Calculated properties

## Ge (Fd-3m) doped with 1.56 at.% substitutional Be (6.8×10²⁰ cm⁻³), neutral dopants on a regular lattice, r2SCAN cell of the dopant-free crystal, SOC off, L valley used for the CBM
LAK on r2SCAN geometries results
remark: not checked against measurements
free holes per dopant: 2

## α-quartz germania (P3121), nearest-neighbor Y_Ge–F_O pair, charge +1, spin 1/2, about C1 symmetry, nucleus: O with 1 Ge at 1.80 Å and 1 Y at 2.63 Å, with the most spin
DD-PBE0 on HSE06 geometries results
isotropic hyperfine parameter a for ¹⁷O: -50.6 MHz
¹⁷O anisotropic HFCC A_aniso (A∥ = A_iso + 2A_aniso): -138 MHz
¹⁷O NQCC: -14.7 MHz
Voronoi spin population of the atom: 0.960 electrons

## dissociation of adsorbed Rh(CH3C(O)CHC(CH2)O)(acetylacetonate)2 into adsorbed Rh(acetylacetonate)2 and adsorbed CH3C(O)CHC(CH2)O on the (100) surface of rhodium, acac: acetylacetonate
r2SCAN+rVV10//rev-vdW-DF2 results
remark: this method puts whole depositions too far uphill
reaction energy relative to isolated adsorbed species, without coadsorbate interactions: -0.36 eV

## bare rutile TiO2(110), ordered monolayer of the carboxylic acid C12H25NO2 (R-COOH → RCOO* + H*, R = 11-aminoundecyl, H* on a surface anion)
BEEF-vdW on rev-vdW-DF2 geometries results
remark: not checked against measurements; sensitive to the slab's thickness; a small difference, which magnifies errors; at one density or more, protons moved, so the layer isn't quite the equation's product
grafting energy per additional molecule between grafting densities of 2.61 and 3.49 nm⁻² (negative = favourable): -2.0 eV

## elementary step Mo((CH3)3CN)2Cl2* → Mo((CH3)3CN)Cl2* + (CH3)3CN* on an B-precovered (24.0 nm⁻²) Mo(110) slab, lateral cell area: 1.75 nm²
rev-vdW-DF2 results
remark: this method missed its lab check on clean surfaces' barriers; an adsorbed state may be short-lived; the barrier may be far too high, as the path may not begin at the reactant's lowest pose; the search may have missed a lower arrangement of the layer
energy barrier for the surface reaction from the adsorbed initial state: 2.33 eV

## hexagonal tantalum mononitride (P-62m), bromine diffusing interstitially, in its stable configuration Br displaces N and occupies its site, at the highest-energy transition state for 3D diffusion, Br coordinated by 5 Ta and 4 N, host N off its regular sites
DFT-r2SCAN results
shortest bromine-tantalum distance: 2.26 Å
shortest bromine-nitrogen distance: 2.35 Å
Br offset from the closest perfect-lattice N position (a vacancy): 1.32 Å
jump length λ of the bromine atom: 2.47 Å

## layer of C atoms on the Al-terminated (110) facet of D0₂₃-type ZrAl3, lateral cell area: 1.47 nm²
r2SCAN+rVV10//rev-vdW-DF2 results
remark: not checked against measurements
integral formation energy per adsorbate at 0.7 nm⁻², CH4(g)/H2(g) references: 2.17 eV

## hexagonal tantalum disilicide (P6222), free-standing (10-11) slab, 1.13 nm thick,, 29-layer slab, Si-terminated on both sides, outermost Si–Si interlayer spacing 0.67 Å before relaxation
RPBE on rescaled r2SCAN geometries results
remark: not checked against measurements
E − E_bulk per atom (0 K, μ of excess atoms set to that of diamond-cubic Si): 0.294 eV per atom
excess energy per unit nominal surface area at 0 K with diamond-structure silicon as the reference for surplus atoms: 1.80 J/m2

## the reaction Ir(CH2CHCH2)(CO)3* → Ir(CH2CHCH)(CO)3* + H* on Ir(100)
harmonic transition-state theory on RPBE//rev-vdW-DF2 results
remark: it probably has a faster way to split
log10 k_fwd (s⁻¹) at 200 °C: 8.1
log10 k_fwd (s⁻¹) at 300 °C: 9.0
log10 k_fwd (s⁻¹) at 400 °C: 9.6
300 °C reverse rate constant per site at unit coverages, log10(k/s⁻¹): 4.0
log10 γ at 300 °C, γ = reaction probability per gas-surface collision: 0.0

## Si–N bond cleavage in the silicon nitride cluster model Si(NH2)2(OH)-N(SiH3)2 by HF with HCl in aqueous solution, 3 extra explicit H2O, [preassociated etchant] = 1 M, associative mechanism
B3LYP-D4/C-PCM results
remark: this method missed its lab check; probably overstates the barrier, as another protonated group would leave first; ωB97M-V's Si-N barriers are far below those from measured etch rates
increase in Gibbs energy at 25 °C across the pair of points setting the barrier in ωB97M-V: 52.3 kJ mol⁻¹

## fluorinated (-111) face of monoclinic-phase HfO2 carrying 18.3 fluorine atoms per square nanometer, surface F atom (bonded to Hf; 0.5 Å below the adsorbate-free surface's top heavy atom) beside intact adsorbed EtCOOH, coverage = 0.76/nm2
r2SCAN+rVV10 results
remark: the surface is metastable, as it has a lower form; a bond of the surface opens
r(F-Hf): 1.91 Å

## hydroxyl-covered monoclinic ZrO2(-111) with 4.5 bridged OH groups per nm², band of the bend of OH bonded to two Zr (the lower in wavenumber of 2 such; one mode per cell) at the reacting site before the step O-HfCl3* + H2O → O-HfCl2(OH)* + HCl (earlier: HfCl4 binds at O-H and loses Cl as HCl), A_cell = 1.3 nm²
r2SCAN+rVV10 results
remark: such values missed their lab check in r2SCAN+rVV10
harmonic vibrational wavenumber ν̃: 713 cm^-1
harmonic wavenumber after deuteration (H → D): 523 cm^-1

## non-crystalline Ga2O3, Ga atom (bonded to 5 O; 3.19 Å from the defect) at an O vacancy (charge 0; the missing O was bonded to 3 Ga; nearest metals Ga at 1.4 Å, Ga at 1.5 Å, Ga at 2.8 Å, Ga at 3.2 Å and Ga at 3.3 Å)
DFT-r2SCAN results
remark: not checked against measurements; a learned potential made the glass; with the core hole its sign may differ
initial-state gallium 1s core-electron binding energy minus its mean value in the film without defects: 0.38 eV
initial-state Ga 1s core-level shift (CLS) from the same atom's binding energy in the pristine structure: 0.36 eV

## reaction Ru(C6H6)(chd)* → Ru(C6H6)* + chd* on Ru(10-15) precovered with 5.9 CO per nm², 1.69 nm² cell, chd: 1,3-cyclohexadiene
harmonic transition-state theory on r2SCAN+rVV10//rev-vdW-DF2 results
remark: the same calculation in rev-vdW-DF2 missed its lab check on clean surfaces' barriers; the barrier may be too high, as the path starts above the reactants' lowest state; any barrier to entering the layer is left out; DFT didn't follow the whole path; may be too fast, as any rise to the separated fragments isn't counted
log10 of the reactive sticking coefficient at 300 °C, neglecting site blocking by the layer: 0.0

## bilayer of a-Al2O3 on top of a-InGaZn4O7, interstitial O (charge 0; 2.5 Å into the amorphous InGaZn4O7 from the interface; nearest its centre are O at 0.0 Å, In at 2.1 Å and In at 2.1 Å) in a stack
PBEsol on HSE06 geometries results
remark: atoms' shifts narrowly missed their lab check; one small model of the interface; includes a wider rearrangement of the stack; atoms move off their sites
initial-state O 1s BE shift due to the defect for the atom with the higher of 2 distinct values 2.8 Å from its center: 0.06 eV
initial-state contribution to the defect-induced Zn 2p binding-energy shift of an atom 2.8 Å from the defect's center: 0.07 eV
initial-state contribution to the defect-induced O 1s binding-energy shift of an atom 3.1 Å from the defect's center: 0.15 eV
initial-state contribution to the defect-induced O 1s binding-energy shift of an atom 3.2 Å from the defect's center: 0.15 eV
initial-state contribution to the defect-induced Zn 2p binding-energy shift of an atom 3.3 Å from the defect's center: 0.04 eV
initial-state contribution to the defect-induced O 1s binding-energy shift of an atom 3.4 Å from the defect's center: -0.01 eV

## near-interface oxygen interstitial in a-HfO2/ML-MoS2, distance to interface 1 = 5.5 Å, in a-HfO2, local coordination 1 Hf + 1 O at q = +1, 3 Hf at q = -2
r2SCAN+rVV10 results
remark: one site in one model; shallow levels aren't counted; includes a wider rearrangement of the stack; the defect moves or rebonds away from this site; its depth differs with its charge
equilibrium charge state at E_F = E_VBM of monolayer MoS2: 0.00 e
thermodynamically stable charge state q at E_F = E_c of monolayer MoS2: -2 e

## 4H-silicon carbide, defect pair of a vanadium-for-silicon substitution and a gallium-for-silicon substitution, Si_h–Si_k site pair, M(q = -1) = 1 μ_B, M(q = -2) = 2 μ_B
DD-r2SCAN results
remark: the pair isn't bound at some charges; such barriers missed their lab check, and real ones can be far lower
classical electron trapping barrier from configuration-coordinate potential energy curves, defect charge -1 before capture: 0.14 eV
non-radiative electron-capture barrier by Marcus theory, starting from charge state -1: 0.14 eV

## •Si≡N3 defect near the interface of Si3N4 on polar-face Al0.25Ga0.75N, 5.1 Å into the amorphous Si3N4 from interface 2, the N face, (000-1), of Al0.25Ga0.75N against Si3N4, total charge 0, reaction: among the atoms of Si-H + NH3, a step that breaks Si-H, Si-H and N-H and forms Si-H, Si-H and H-N
RPBE results
remark: one path at one site in one model; not checked against measurements
total-energy change from initial to final state: 0.00 eV

## InGaZnO4 in a low-density amorphous state at 5.53 g/cm³, 11 non-hydroxyl O atoms (those within 4 Å of the defect) at interstitial H (charge +1; as a hydroxyl; nearest metals Ga at 2.3 Å, Zn at 2.3 Å, Zn at 2.7 Å, Ga at 2.8 Å and In at 3.0 Å)
DFT-r2SCAN results
remark: not checked against measurements; a learned potential made the glass; without the cell's charged background, about 0.2 eV higher per unit of positive charge
mean initial-state chemical shift in O 1s binding energy with respect to the same sites in the defect-free host: 0.35 eV

## HfCl4 + SiF4 → HfCl3F + SiClF3 (gas-phase ligand exchange)
ωB97X-D3(BJ) results
length of the reacting Hf–Cl bond in the first reactant: 2.31 Å
MBO(Hf–Cl) for the reacting bond in the first reactant: 1.17
Hirshfeld stockholder charge of the first reactant's hafnium atom: 0.66 e
r(Si-F) for the reacting bond of reactant 2: 1.57 Å
Mayer bond index for the Si-F bond that reacts in the second reactant: 1.20
q(Si) (Hirshfeld, second reactant): 0.69 e

## Si2ON2 (Cmc21), interstitial Ta, with the pure elements as reservoirs
DFT-HSE06 results
remark: a lower state may be missing; a hybrid suits this metal reservoir poorly; not checked against measurements
ΔE_f(q = +2) with the Fermi energy at the VBM: -0.20 eV

## transition state for gas-phase ligand exchange between CrO2Cl2 and SiH2I2 to give CrO2ClI and SiH2ClI, on the S = 0 spin surface
ωB97X-D3(BJ) results
breaking chromium–chlorine bond distance: 2.42 Å
MBO of the breaking Cr–Cl bond: 0.60
breaking silicon–iodine bond distance: 2.69 Å
MBO of the breaking Si–I bond: 0.64
forming Cr–I bond length: 2.63 Å
MBO of the forming Cr–I bond: 0.83

## single Ge adatom on clean MgO(100)
transition-state theory on r2SCAN+rVV10 results
remark: this method missed its lab check on barriers; assumes that the spin changes freely along the path
site-to-site jump frequency per path along the easiest direction at 25 °C: 0.011 s⁻¹
site-to-site jump frequency per path along the easiest direction at 100 °C: 7.0 s⁻¹
site-to-site jump frequency per path along the easiest direction at 250 °C: 11000 s⁻¹
site-to-site jump frequency per path along the easiest direction at 400 °C: 660000 s⁻¹

## polar o-phase (Pca21) Hf0.5Zr0.5O2 (111) layer between two grounded Pt (111) contacts, 6 cation planes thick, ordered alloy, fcc Pt strained to fit the film, abrupt single-domain model, polarization counted from cubic fluorite, with 1/2 O added and 1/2 H added for each outermost cation at its top interface, polarized away from the top interface, at the interface that the polarization points toward
r2SCAN+rVV10 results
remark: not checked against measurements; an electrode reconstructed
number of contacts from film Hf to electrode Pt, normalized by interface area: 13.3 per nm²
smallest interatomic separation between film-side Hf and electrode-side Pt: 2.91 Å
average contact length d_avg from hafnium in the film to platinum in the electrode: 3.29 Å

## non-crystalline Ga-Zn oxide of metal composition Ga:Zn = 5:1, O atom (bonded to 3 Ga; 2.69 Å from the defect) at an O vacancy (charge 0; the missing O was bonded to 2 Ga and 1 Zn; nearest metals Ga at 1.2 Å, Ga at 1.6 Å, Zn at 2.5 Å, Ga at 3.1 Å and Ga at 3.3 Å)
LAK on r2SCAN geometries results
remark: such values missed their lab check; a learned potential made the glass
C_Q(¹⁷O): 5.72 MHz

## MgCl2 (10-14), reaction Mg* + 2 Cl* + SMe2(g) → Mg vacancy + MgCl2(SMe2)(g) at a top Mg atom (originally bonded to 5 Cl), A = 1.56 nm² per surface cell
r2SCAN+rVV10 results
remark: not checked against measurements
energy change of the overall reaction per etched atom: 2.34 eV

## amorphous oxide with a metal composition of In:Ga:Zn = 3:2:1, In atom (bonded to 5 O and 1 H; to 6 O without the defect; 2.02 Å from the defect) at an O vacancy holding one H (charge +1; as H on metal; the missing O was bonded to 1 In, 2 Ga and 1 Zn; nearest metals Ga at 1.9 Å, In at 2.4 Å, Zn at 2.5 Å, Ga at 2.6 Å and Ga at 3.5 Å)
DFT-r2SCAN results
remark: not checked against measurements; a learned potential made the glass; without the cell's charged background, about 0.2 eV higher per unit of positive charge; with the core hole its sign may differ
initial-state indium 1s core-electron binding energy minus its mean value in the film without defects: 0.36 eV
initial-state In 1s core-level shift (CLS) from the same atom's binding energy in the pristine structure: 0.27 eV

## bare Cu(100), ordered monolayer of the alkyne C8H6 (R-C≡CH → RCC* + ½ H2, R = phenyl), 5.26 molecules per nm², 2 per cell
rev-vdW-DF2 results
remark: this kind of calculation missed its lab check; such tilts were far too large
avg. tail tilt vs. surface normal: 15 deg

## HZO (Cmmm), Pt_Hf center
DFT-HSE06 results
remark: a charge may not be stable
zero-phonon transition energy for hole capture by the q = -1 defect: 3.30 eV
structural relaxation energy after a defect of charge -1 captures a hole: 1.69 eV
⟨ħω⟩ (h⁺ capture, initial q = -1): 58 meV
HR factor S, lower limit (h⁺ capture, charge state -1): 29.0
classical hole capture barrier (q = -1): 0.38 eV
free-to-bound emission peak (radiative hole capture, initial q = -1): 1.61 eV

## clean p(2×2)-reconstructed Ge(100) surface with asymmetric (buckled) dimers after uptake of 4.7 I atoms/nm², A = 1.28 nm² per surface cell
HSE06//r2SCAN+rVV10 results
remark: r2SCAN+rVV10 missed its lab check on level shifts
valence band edge of the top half of the slab, referenced to the vacuum level: -5.82 eV
E_CBM − E_vac for the slab's top half: -4.63 eV

## fluorite calcium fluoride, nearest-neighbor F_i–Vac_Ca pair, ground-state structure at each charge state q
DFT-HSE06 results
remark: the supercell may bias an open shell's anisotropy; not checked against measurements
formation energy shift per percent of tensile biaxial (001) strain, q = -2, at E_F = E_V: -181 meV/%
strain derivative of the defect formation energy for uniaxial stress along [110] (tensile strain positive), charge state -2, E_F at the VBM, minimum over defect orientations: -65 meV/%
maximum strain derivative of the defect formation energy over orientations, uniaxial tension along [110], charge state -2, Fermi level at the VBM: -28 meV/%

## gallium(III) arsenide, Ta_i center, charge +1, spin 1, about C3v symmetry, nucleus: As with 4 Ga at 2.47 to 2.55 Å and 1 Ta at 2.83 Å, 2.83 Å from the atom with the most spin, mean of 3 alike
r2SCAN on HSE06 geometries results
remark: the isotropic part lacks core polarization; in a test radical the isotropic part was over 25% off the all-electron value
⁷⁵As isotropic hyperfine coupling constant a_iso: 10.1 MHz
⁷⁵As dipolar hyperfine coupling A_dip (A∥ = A_iso + 2A_dip): 16.9 MHz